corundum (alumina), point defect La_Al, charge +1, spin 1/2, about C1 symmetry, nucleus: Al with 6 O at 1.78 to 2.05 Å, 2.01 Å from the atom with the most spin / r2SCAN on HSE06 geometries / ²⁷Al nuclear quadrupole coupling constant (NQCC): 5.59 MHz / Voronoi atomic spin population ρ: -0.006 electrons